DFT results

| Crystal | Symmetry | Method | Result |
|---|---|---|---|
| tetragonal TiCoRuZn | P4mm | r²SCAN with spin–orbit coupling | m$_{orb}$(Ti) for M ∥ a -0.010 μ_B; m$_{orb}$(Ru) for M ∥ a 0.006 μ_B |
| rhombohedral Ti$_2$MnPtSb$_2$ | R3m | r²SCAN with spin–orbit coupling | orbital moment μ$_L$ of Mn for spins parallel to the c axis 0.037 μ_B; m$_{orb}$(Mn) for M ∥ a 0.019 μ_B |
| orthorhombic EuAl$_2$S$_4$ (europium thioaluminate) | Cccm | r²SCAN with spin–orbit coupling | m$_{orb}$(Eu) for M ∥ a -0.010 μ_B; Eu orbital moment for magnetization along the b axis -0.004 μ_B |
| rhombohedral Ag$_3$CrTi$_3$S$_8$ | R$\bar{3}$m | r²SCAN with spin–orbit coupling | orbital moment μ$_L$ of Cr for spins parallel to the c axis -0.014 μ_B; m$_{orb}$(Cr) for M ∥ a -0.015 μ_B |